Simulation summary

crystal  system  functional  remark  shortest adsorbate–surface Cl–Sn distance [angstrom]  shortest adsorbate–surface B–O distance [angstrom]  largest change in d(B–Cl) from the free to the adsorbed molecule [angstrom]
BCl3 on the bare (110) surface of rutile SnO2  coverage 0.78 per nm², intact  r2SCAN+rVV10  at best metastable, as a reacted form is lower in r2SCAN+rVV10  2.53  1.50  0.199